Computed values

According to r²SCAN, Pu2O(PO4)2 (Cmce) has a 300 K effective density of valence-band states NV of 5.4e+20 cm^-3, an E(VB) − E(VB−1) in the spin channel of the valence-band maximum of 0.00 eV and a depth of the opposite-spin valence-band top below the VBM of 1.30 eV.

According to r²SCAN, V4CrFe (C2/m, No. 12) has a distance between the nearest vanadium and chromium atoms of 2.50 Å and a distance between the nearest vanadium and iron atoms of 2.51 Å.

According to r2SCAN+U shifted to the HSE06 gap, K3UI2Cl6 (C2/m, No. 12) has a refractive index at 589 nm for light polarized at 33° to a of 1.68, a refractive index at 589 nm for light polarized along b of 2.03 and a 589 nm refractive index for polarization 32° off the c-axis of 2.08.

According to r²SCAN, ZrFeCoSi2 (I-4m2, No. 119) has a bulk modulus B of 198 GPa.

According to r²SCAN, Mg4Pd5Sn (P4/mmm, No. 123) has an unscreened Drude ħω_p of 6.46 eV, a minimum principal-axis bare plasma energy ħω_p,min of 5.87 eV, a lowest plasmon energy of 12.11 eV, a −Re(ε)/Im(ε) at a wavelength of 633 nm of 1.4, an opaque-surface solar absorptance α_sol of 26 % and a visible light transmittance of a 10 nm film of 47 %.

According to r²SCAN, Hf6RhSn2 (P-62m) (remark: metallic, and in good metals electrons carry most of the heat) has a bulk modulus divided by modulus of rigidity of 1.96, a compressional wave velocity of 4.21 km/s, a transverse sound velocity of 2.32 km/s, a mean acoustic wave velocity of 2.59 km/s, a TD of 279 K and a glass limit of κ_lat of 0.65 W m⁻¹ K⁻¹.

According to r2SCAN+rVV10, RbBaPaS4 (I4mm, No. 107) has a hole effective mass mh* in the (001) plane of 1.2 m_0 and a hole effective mass along c of 0.66 m_0.

According to r2SCAN+U, BaLu2CoO5 (Pnma, No. 62) has a magnetic moment of 0.00 Bohr magnetons per atom.

At the r²SCAN level, Y2Ga2Al (P4/mbm, No. 127) shows an elastic stiffness C11 of 132 GPa, an elastic stiffness C12 of 42.5 GPa, an elastic stiffness C13 of 54.9 GPa, an elastic stiffness C33 of 142 GPa, an elastic stiffness C44 of 75.6 GPa and an elastic stiffness C66 of 44.3 GPa.

At the r²SCAN level, BaCuIn3 (I4mm, No. 107) shows a width of the hyperbolic frequency range of 0.00 eV and an absorptive part ε2 of the interband dielectric function averaged from 800 to 2500 nm of 24.

At the r2SCAN+rVV10 level, C2H6S2 (P21/c, No. 14) shows an effective electron mass at 7° to the c direction of 1.4 m_0, an electron effective mass along b of 3.2 m_0 and a conduction-band effective mass 7° off the bc-plane normal of 3.5 m_0.

According to r2SCAN+rVV10, Y6BiSe4 (Cmcm, No. 63) has a number of electrons in occupied 4d states per Y atom of 2.2, a number of electrons in occupied 6s states per Bi atom of 1.6, a centroid of the occupied Bi 6s PDOS (EF = 0) of -11.51 eV, a number of electrons in occupied 6p states per Bi atom of 3.7, a centroid of the occupied Bi 6p PDOS (EF = 0) of -3.11 eV and a number of electrons in occupied 4p states per Se atom of 4.6.